Calculated properties

Crystal	Space group	System	Method	Remark	Result
Nb₃Hg₂	No. 139	-	r²SCAN	-	volume 19.2 Å^3/atom
Rb₄Cu₃AuO₈	No. 8	-	PBEsol+U+D3(BJ)	doubtful: it includes the strain energy of another functional's geometry	energy relative to the composition-weighted average of RbCuO₂ and RbAuO₂ in their Cmcm forms 5.422 meV per atom
γ-TiAl	No. 123	Y_Ti, 1 in 16	v2-sregTM	-	density of electronic states g(E) within roughly 0.4 eV on either side of the Fermi level 0.879 states/eV per atom
GaAlBN3	P21	Ge substituting for B, 1 in 6	r²SCAN	-	substitution energy 4.76 eV
alpha-V₂O₅	No. 59	Au_V, 1 in 8	MGGAC	-	total magnetization of the cell 2.003 Bohr magnetons; maximum spin magnetic moment on a single atom 0.984 Bohr magnetons
SnSi₄Ge₄C	No. 8	-	MACE-MPA-0 (machine-learned potential)	-	longitudinal wave speed cL in a polycrystal 5.011 km s⁻¹; transverse acoustic velocity vT in polycrystalline form 2.646 km s⁻¹; θD from elastic constants 322.6 K
WNi8	I4/mmm	(001) surface, 7.1 Å film	MEAM (force field)	-	surface energy γ 2.00 J m⁻²
Ca3BPO3	P63/mmc	Ge substituting for B, 1 in 6	r²SCAN	-	total magnetization of the cell 1 Bohr magnetons; maximum spin magnetic moment on a single atom 0.120 Bohr magnetons
Sc₂ZnGa	-	(110) slab, about 9 Å thick, with Au for the outermost Ga	GGA-PBEsol	-	⟨dNN⟩ 2.795 Å; thickness t measured between outermost atomic centres 7.130 Å; first-neighbor distance from a substitutional site to the film's host atoms 2.728 Å
BeHg₅Te₆	No. 8	-	LDA	-	computed band gap 0.00 eV
Mn₂AlSi (110) surface	No. 123	8.1 Å film	LDA	-	total magnetic moment per atom 1.14 μB per atom
MgGa₂HfO₆	No. 146	-	HSE	-	formation enthalpy -2.63 eV/atom
D019 Fe3Ge	P63/mmc	Ni substituting for Fe, 1 in 18	GGA-PBEsol	-	lattice constant a 5.048 Å; c-axis lattice parameter 4.140 Å; average distance from the dopant site to its 12 nearest neighbors 2.528 Å; ΔV/V (per-atom volumes) -0.227 %
LaFeF₆ (001) surface	No. 225	8.5 Å film	r²SCAN	-	EA 5.54 eV
NbVO₅	No. 11	-	MACE-MPA-0 (machine-learned potential)	without LO-TO splitting	ω_max(Γ) 950 cm⁻¹
ordered WS₁.₅Te₀.₅	No. 10	-	rVV10	without LO-TO splitting	ω_max(Γ) 397 cm⁻¹
NpS (001) surface	No. 225	8.1 Å film	r²SCAN	-	surface energy γ 0.55 J m⁻²
Ba₂ZnAl₇	No. 115	-	r²SCAN	-	density of electronic states g(E) within roughly 0.4 eV on either side of the Fermi level 0.282 states/eV per atom
MgCN2	R-3m	As substituting for N, 1 in 32	r²SCAN	doubtful	substitution energy 4.47 eV
LiBaGaP2	C2/m	-	r2SCAN+D3(BJ)	-	volume 21.7 Å^3/atom
GaAl₇P₇As	No. 8	-	GGA-PBEsol	-	formation enthalpy -0.54 eV/atom
TiMoSi₃C₅	No. 156	vanadium dopant on a Mo site, 1 in 4	r²SCAN	-	lattice constant a 3.135 Å; c-axis lattice parameter 13.31 Å; average distance from the dopant site to its 4 nearest neighbors 1.952 Å; ΔV/V (per-atom volumes) -0.632 %
CoNi₂AgAl₄	No. 123	V_Ag⁰, 32-atom cell, from the pure elements	LDA	doubtful: it includes the strain energy of another functional's geometry	formation enthalpy 0.52 eV
double perovskite Sr₂AlNbO₆	-	Ta_Sr, 1 in 8	HSE	-	lattice constant a 7.778 Å; ΔV/V (per-atom volumes) 0.302 %
Ba₂HfTe₄	No. 11	V_Ba⁰ (site 2 of 2), 28-atom cell	r²SCAN	-	average nearest-neighbor outward relaxation at the defect site 0.008 Å; largest displacement magnitude among host-lattice atoms 0.367 Å
Cs₂IrOCl₅ (001) surface	No. 63	17.3 Å film	HISS	-	ionization potential 7.89 eV
In₉Sn₂Bi	No. 123	Bi_Sn⁰, 24-atom cell	r²SCAN	doubtful: the cells may differ in a second way, such as a distortion that only some of them made, so their differences needn't come from the stated change	density of electronic states g(E) within roughly 0.4 eV on either side of the Fermi level 0.469 states/eV per atom
Mg2Hf2Pt3	R-3m	Ta substituting for Hf, 1 in 8	GGA-PBEsol	-	substitution energy 1.50 eV
Ti₂NbSi₂	No. 127	-	revTPSS	-	computed band gap 0.00 eV
Ta₂NbWC₃ (11-20) surface	No. 160	4.6 Å film	r²SCAN	-	⟨dNN⟩ 2.061 Å; slab thickness between the outermost nuclei 3.199 Å; minimum atomic pair distance r_min 2.008 Å
TaNi6Cu5	P2/m	(001) surface, 6.1 Å film	HSEsol	doubtful: it includes the strain energy of another functional's geometry	surface energy γ 1.79 J m⁻²
ZrPd6Zn	P4/mmm	neutral Zr vacancy, 32-atom cell, from the pure elements	GGA-PBEsol	-	formation enthalpy 5.37 eV